DFT results

1. P replacing Ti at the Ru(0001)/C54 TiSi2(001) coincidence interface, most stable site, one solute atom per 0.79 nm², matched at 1:3 surface cells, rotated by 29.9°, Ru strained by 2% and 1.4%, with a the shortest axis and c the longest: DFT (r2SCAN) (remark: an idealized interface, with no sites tried inside the Ru) shortest P-Ru distance from the solute 2.32 Å, shortest P-Si distance from the solute 2.52 Å, shortest P-Ti distance from the solute 2.77 Å, Bader charge of the P solute -0.48 e, Voronoi volume of the P solute 13.7 Å³